Simulation summary

compound	case	theory	remark	minimum Ta–Ta bond length [angstrom]	longest Ta–Ta bond [angstrom]	surface–adsorbate Ta–C bond length [angstrom]	smallest r(Ta–O) to the adsorbed species [angstrom]	d_max(Ta–O) to the adsorbate [angstrom]
bare Ta(110)	surface Ta atom (bonded to 10 Ta, and to 2 C and 2 O of the adsorbate; level with the adsorbate-free surface's top heavy atom) beside the adsorbed product of the step Ru(dmbd)(CO)3 → Ru(dmbd)(CO)2* + CO* (dmbd = 2,3-dimethylbutadiene), coverage 0.81 per nm²	r2SCAN+rVV10	the product may have lower forms	2.81	3.30	2.19	2.29	2.31